{"formula": "tetragonal HfO2", "experiment": "HfO2 (monoclinic, P21/c): formation enthalpy = -1144.7 kJ/mol (298 K)", "xc": "r2SCAN+rVV10", "energy of formation [eV per atom]": -3.82}
{"formula": "FeGe2MgO6", "sg": "C2/c, no. 15", "case": "temperature: 300, mass of: Fe, mass: 180.0", "xc": "Boltzmann equation in r2SCAN+U, with Fe's mass set to 180", "remark": "without scattering by spins", "lattice thermal conductivity along b at 300 K by the Boltzmann equation in r2SCAN+U, with one element's mass changed [W/(m K)]": 6.17, "lattice thermal conductivity along c at 300 K by the Boltzmann equation in r2SCAN+U, with one element's mass changed [W/(m K)]": 7.98}
{"formula": "(111)-oriented c-O2Zr surface", "experiment": "O2Zr (monoclinic, P21/c): mean surface energy = 1.9 J/m² (surface enthalpy, derived from experimental data)", "xc": "r2SCAN+rVV10", "surface energy [J/m²]": 1.28}
{"formula": "α-AlCl4Cu", "xc": "DD-r2SCANH with spin-orbit coupling", "excess of the least direct gap over the band gap by DD-r2SCANH [eV]": 0.11}
{"formula": "(100)-oriented Rh2O3(II)-type In2O3 surface", "experiment": "In2O3 (Ia-3): ionisation energy = 8.15 eV", "xc": "r²SCAN", "ionization potential [eV]": 5.97}
{"formula": "C5Ti4W", "sg": "C2/m, no. 12", "xc": "r²SCAN", "logarithmic mean energy of the phonons that couple [meV]": 33.8, "London penetration depth without defects in r2SCAN [nm]": 51, "coherence length without defects in r2SCAN [nm]": 251, "spread of the superconducting gap over the Fermi surface in r2SCAN [%]": 49, "product of λ and the phonons' mean square energy in r2SCAN [meV²]": 1167}
{"formula": "PbFCl-type OSZr", "xc": "TASK", "computed excess of the least direct gap over the band gap in TASK [eV]": 0.00}
{"formula": "Bi3SbO7", "sg": "Cmcm", "case": "(001) surface", "xc": "r²SCAN", "surface energy [J/m²]": 0.65}
{"formula": "(001)-oriented AsFeTe surface", "sg": "P21/c, no. 14", "case": "nonmagnetic calculation", "xc": "r2SCAN+rVV10", "surface energy [J/m²]": 1.29}
{"formula": "ZnAlAsS", "sg": "I212121", "xc": "r²SCAN", "bulk modulus [GPa]": 70}
{"formula": "ordered GeSe0.5S0.5", "sg": "Pmc21, no. 26", "xc": "r2SCAN+D4", "density [g/cm³]": 4.70, "energy above competing phases [meV/atom]": 23}
{"formula": "(110)-oriented Mn3Pt5 surface", "sg": "Cmmm, no. 65", "xc": "r²SCAN", "work function [eV]": 4.37}
{"formula": "(10-1)-oriented CuFeNa2O4 surface", "sg": "P2/m, no. 10", "xc": "r2SCAN+U", "remark": "may be polar", "surface energy [J/m²]": 0.72}
{"formula": "Cu2NiO3", "sg": "I4/mmm, no. 139", "xc": "r²SCAN", "largest atomic moment [μB]": 1.57, "magnetisation [T]": 0.00, "size of the spin polarisation at Fermi level [%]": 0.00, "lead of parallel spins over the best other order [meV per magnetic atom]": -52}
{"formula": "NiWO4", "sg": "P2/c", "xc": "r2SCAN+DMFT at 600 K with no U on the anions, paramagnetic, at long wavelengths", "long-wave refractive index by DMFT": 2.31}
{"formula": "FeGaO4Zn", "sg": "Imma, no. 74", "case": "gap: own, wavelength: 248, period: 100, width: 30, height: 150", "xc": "r2SCAN with the gap of VASP's r2SCAN, with independent particles", "film's refractive index n at 248 nm": 2.20, "film's extinction coefficient k at 248 nm": 0.98}
{"formula": "(60-1)-oriented Ge4InLi2Y4 surface", "sg": "C2/m, no. 12", "xc": "r²SCAN", "surface energy [J/m²]": 1.04}
{"formula": "GeInTe3", "sg": "P-31m, no. 162", "xc": "r2SCAN with independent particles and HSE06's gap, where absorption reaches 1 per μm", "remark": "by direct transitions alone, 0.81 eV above the indirect gap", "photon energy at which absorption reaches 1 per μm [eV]": 1.48}
{"formula": "smirnite (Bi2O5Te)", "case": "gap: HSE06, wavelength: 589, thickness: 500", "experiment": "refractive index = 2.46 (smirnite, at 589 nm, greatest principal value)", "xc": "an independent-particle absorption spectrum (r2SCAN, shifted to HSE06's gap)", "computed height of the onset of absorption above the band gap [eV]": 0.26, "refractive index at 589 nm": 2.29, "birefringence at 589 nm": 0.061}
{"formula": "PtSSn", "sg": "P213, no. 198", "xc": "Meep, on r2SCAN with the gap of HSE06", "wire-grid extinction ratio at 248 nm [dB]": 31.1, "wire-grid transmittance at 248 nm [%]": 46}
{"formula": "S4Se2Ti3", "sg": "P3m1, no. 156", "xc": "r2SCAN+D4, for the best-conducting or the mean polarisation", "photon energy at which transitions between bands give an ε2 of 1 for the best-conducting or the mean polarisation [eV]": 0.47}
{"formula": "InNa3O3", "sg": "P21/c, no. 14", "xc": "HSE", "computed band gap [eV]": 3.13}
{"formula": "AgCdGaTe3", "sg": "C2221", "case": "(510) surface", "xc": "r2SCAN+rVV10", "remark": "perhaps lowered by a distortion", "surface energy [J/m²]": 0.42}
{"formula": "MgCdTe2", "sg": "I-42d", "case": "temperature: 600, bands: hse06, carriers: electrons, doping: 19", "xc": "AMSET without the carriers' screening of phonons (r2SCAN's bands fitted to HSE06's, with spin-orbit coupling)", "mobility of electrons at 600 K by AMSET [cm²/(V s)]": 103, "mobility of electrons at 600 K by AMSET along the second-best axis [cm²/(V s)]": 102, "share of polar phonons in the pure crystal's scattering of electrons at 600 K [%]": 96, "rate at which polar phonons scatter electrons in the pure crystal at 600 K [per ps]": 95.1, "mobility with 10¹⁹ electrons per cm³ at 600 K by AMSET [cm²/(V s)]": 80, "conductivity with 10¹⁹ electrons per cm³ at 600 K by AMSET [S/cm]": 127}
{"formula": "wurtzite GaN", "xc": "r2SCAN+D4", "net moment [μB per atom]": 0.00}
{"formula": "cementite-type CCo3", "xc": "r²SCAN", "shear modulus [GPa]": 72, "Young's modulus [GPa]": 198}
{"formula": "Sc4Pd2In5", "sg": "P2/m", "xc": "r2SCAN with the coupling to phonons", "Sommerfeld coefficient γ in r2SCAN, with any correction for spin-orbit coupling [mJ/(mol K²)]": 27.18}
{"formula": "In3Se4Tl", "sg": "I422, no. 97", "xc": "r2SCAN+rVV10", "density [g/cm³]": 6.50, "energy above competing phases [meV/atom]": 50, "cohesive energy [eV/atom]": 3.25}
{"formula": "ZrTaN2", "sg": "P4/mmm", "xc": "r²SCAN", "least plasma energy over polarisations [eV]": 9.68, "ratio of the second-greatest to the greatest of the three principal plasma energies": 1, "share of sunlight that a flat surface absorbs [%]": 10, "transmittance of daylight through a film 10 nm thick [%]": 43, "plasmonic quality −ε1/ε2 at 633 nm": 4.70, "reflectance at 633 nm [%]": 92}
{"formula": "Ba2O9V3", "sg": "P21, no. 4", "xc": "HSE", "remark": "without scattering by spins", "lattice thermal conductivity along a at 300 K by the Boltzmann equation in HSE06 [W/(m K)]": 0.66, "lattice thermal conductivity along b at 300 K by the Boltzmann equation in HSE06 [W/(m K)]": 1.03, "lattice thermal conductivity along c at 300 K by the Boltzmann equation in HSE06 [W/(m K)]": 0.88, "mean lattice thermal conductivity with one isotope of each element at 300 K by the Boltzmann equation in HSE06 [W/(m K)]": 0.85, "lattice thermal conductivity in its best direction at 300 K by the Boltzmann equation in HSE06 [W/(m K)]": 1.03}
{"formula": "CInSc2", "sg": "P63/mmc, no. 194", "xc": "r2SCAN+rVV10", "density [g/cm³]": 4.89, "energy above competing phases [meV/atom]": 6, "cohesive energy [eV/atom]": 5.39, "states at Fermi level [per eV per atom]": 0.26}
{"formula": "Co3Zn5", "sg": "Cmmm, no. 65", "xc": "r²SCAN", "energy of formation [eV per atom]": 0.00}